Computed values

## prereaction complex for gas-phase formation of Ta(NH2)3I2 and HI from Ta(NH2)2I3 and NH3 by protonolysis, singlet
PBE0-D3(BJ)//ωB97X-D3(BJ) results
remark: not checked against measurements
enthalpy at 298 K relative to the separated reactants: -105.0 kJ/mol

## (CH3)2NNH2(ads) → CH3N(CH2)NH2(ads) + H(ads) on Ru(0001) at a CO precoverage of 9.8 nm⁻², 1.02 nm² cell
harmonic transition-state theory on rev-vdW-DF2 results
remark: this method missed its lab check on clean surfaces' barriers; the layer rearranges into a higher form than its reference, and a lower one may exist; may be too fast, as any rise to the separated fragments isn't counted
log10 of the forward rate constant in s⁻¹ (200 °C): 7.6
log10 of the forward rate constant in s⁻¹ (300 °C): 8.5
log10 of the forward rate constant in s⁻¹ (400 °C): 9.2

## Cl_O-doped cubic SrTiO3 (Pm-3m) at 1.23% O-site occupancy (6.2×10^20 cm^-3), periodic array of neutral dopants, at the undoped r2SCAN lattice, no spin-orbit coupling
r2SCAN results
remark: not checked against measurements; forms that distort the whole host were lower
shift of the valence band edge on doping (aligned at the host's cores): -0.035 eV
spectral weight kept by the valence band edge: 97 %
share of the valence band edge on Cl: 0.4 %
shift of the conduction band edge on doping (aligned at the host's cores): 0.028 eV
spectral weight kept by the conduction band edge: 97 %
share of the conduction band edge on Cl: 0.2 %

## monoclinic HfO2(-111) hydroxylated to 2.3 bridged and 2.3 terminal OH groups/nm², surface O atom (bonded to 2 Hf, and to Sn of the adsorbate; accepting an H bond from O; 0.6 Å below the adsorbate-free surface's top heavy atom) beside intact adsorbed SnCl4, coverage 0.76 per nm²
r2SCAN on r2SCAN+rVV10 geometries results
remark: a bond of the surface opens
Bader charge of O (ground state): -1.29 e
Bader charge of O (with the core hole, counting its charge): -0.80 e

## the reaction SiH4* → SiH3* + H* on Si-terminated TaSi2(10-12) precovered with 9.2 Cl per nm², 1.53 nm² cell
optB88-vdW//rev-vdW-DF2 results
remark: the same calculation in rev-vdW-DF2 missed its lab check on clean surfaces' barriers; the layer has a lower arrangement that the search missed; the surface itself rearranges; the layer rearranges into a higher form than its reference, and a lower one may exist; may include a further rebuilding of the surface; the layer is metastable; it binds differently on the clean surface
energy of the transition state less that on the clean surface, both relative to the gas: 1.55 eV

## wurtzite GaN (P63mc), Re on Ga's site, charge +1, spin 1/2, about Cs symmetry, nucleus: Ga with 4 N at 1.93 to 1.97 Å, 3.15 Å from the atom with the most spin
PBEsol on HSE06 geometries results
remark: the isotropic part lacks core polarization
isotropic ⁶⁹Ga hyperfine coupling a: -10.0 MHz
axial ⁶⁹Ga hyperfine coupling b (A∥ = a + 2b): 0.48 MHz

## CrF3(01-12) slab at its fivefold-coordinated site, reaction CrCl3* → Cr vacancy + CrCl3(g) at a top Cr atom (originally bonded to 5 F), 1.27 nm² cell
RPBE//r2SCAN+rVV10 results
remark: not checked against measurements; a state may be metastable; includes a rearrangement of the surface
desorption energy of the etch product: 1.37 eV

## a-InGaZnO (In:Ga:Zn = 10:1:1), O atom (neighbours Ga at 1.85 Å (which has 4 O), Zn at 2.07 Å (5 O), In at 2.12 Å (4 O); 3.01 Å from the defect) at an O vacancy (charge 0; the missing O was bonded to 3 In and 1 Ga; nearest metals Ga at 1.7 Å, In at 1.9 Å, In at 2.4 Å, In at 2.9 Å and In at 3.5 Å)
LAK ΔSCF on r2SCAN geometries results
remark: not checked against measurements; a learned potential made the glass
core-level O 1s binding-energy shift (relative to its element's mean in the defect-free film): 0.47 eV

## a-InGaZnO4 (cooling rate 3 K/ps), Zn atom (bonded to 5 O at 1.96 to 2.23 Å), defect-free, quenched sample 6
LAK on r2SCAN geometries results
remark: such values missed their lab check; a learned potential made the glass
quadrupole coupling C_Q of ⁶⁷Zn: -14.9 MHz

## wurtzite aluminum nitride, Ge–S complex (Ge_Al–S_N), charge -2
r2SCAN results
remark: such values missed their lab check, which had only other elements
initial-state Al 2p binding-energy shift from the perfect crystal (one atom 3.5 Å from the defect's centre, the lower in value of 2 sorts there): -1.21 eV
initial-state Al 2p binding-energy shift from the perfect crystal (one atom 3.5 Å from the defect's centre, the higher in value of 2 sorts there): -1.03 eV
initial-state Al 2p binding-energy shift from the perfect crystal (one atom 3.6 Å from the defect's centre): -0.95 eV

## a Ge vacancy near the interface of SiO2 on Ge(001), 2.0 Å into the Ge from interface 1, at a site bonded to 4 Ge
HSE06 results
remark: one site in one model; not converged with the cell's size; this method missed its lab check
mass-weighted displacement ΔQ between the charge states (0/-2): 13.2 amu^½ Å

## a-GaZnO (Ga:Zn = 1:2), Ga atom (bonded to 4 O; 3.02 Å from the defect) at interstitial H (charge -1; as a hydroxyl; nearest metals Zn at 2.3 Å, Zn at 2.4 Å, Zn at 2.6 Å, Zn at 2.7 Å and Ga at 3.0 Å)
r2SCAN results
remark: not checked against measurements; a learned potential made the glass; metals trap two of the electrons, and in HSE06 such forms are almost never as stable as charge +1; includes a lasting rearrangement of the glass; without the cell's charged background, about 0.2 eV higher per unit of positive charge; with the core hole its sign may differ
initial-state Ga 1s binding-energy shift (relative to its element's mean in the defect-free film): -0.11 eV
initial-state Ga 1s binding-energy shift (relative to the same atom without the defect): 0.21 eV

## bare Ir(111) substrate, ordered monolayer of the carboxylic acid C13H10O2 (R-COOH → RCOO* + ½ H2, R = biphenyl-4-yl), 5.24 molecules per nm², 2 per cell
optB88-vdW on rev-vdW-DF2 geometries results
remark: not checked against measurements; noisy by about 0.05 eV
work function of the uncoated surface: 5.77 eV

## polar orthorhombic (Pca21) HfO2 with Al on 12.5% of the cation sites and W on 6.25% of the cation sites, stress-free, one quasi-random Hf26Al4W2O64 cell
r2SCAN+rVV10 results
mean Bader charge of Al: 2.60 e
mean Bader charge of Hf: 2.73 e
mean Bader charge of W: 3.12 e
mean Bader charge of O: -1.37 e

## an N dangling bond (backed by two Si) with added F near the interface of Si3N4 on the polar faces of Al0.25Ga0.75N, 3.3 Å into the amorphous Si3N4 from interface 1, the metal face, (0001), of Al0.25Ga0.75N against Si3N4
HSE06 results
remark: one site in one model; the defect moves or rebonds away from this site; the site was built around H, so may be tight; a lower structure may be missing; the passivant doesn't stay bonded at the defect; not checked against measurements
binding energy (positive if bound) relative to interstitial F 4.7 Å into the amorphous Si3N4 (Fermi level at mid-gap of Al0.25Ga0.75N): -1.00 eV
binding energy (positive if bound) relative to interstitial F 4.7 Å into the amorphous Si3N4 (Fermi level at the CBM of Al0.25Ga0.75N): -1.05 eV

## hydroxylated β-Ga2O3(010), with 5.8 terminal OH and 5.8 bridging OH per nm², C atom (in C4H12N2Sn; bonded to 3 H and N; one of 4 alike) of the adsorbed product of the step O-H* + O-Sn(NMe2)3* → (O)2Sn(NMe2)2* + HNMe2 (earlier: Sn(NMe2)4 binds at O-H and loses NMe2 as HNMe2), coverage 0.73 per nm²
PBEsol ΔSCF on r2SCAN+rVV10 geometries results
remark: its lab check passed, but had no case like this; the product may have lower forms
core-level C 1s binding energy (from the vacuum level of the adsorbate-free surface, calibrated to one measured line): 289.88 eV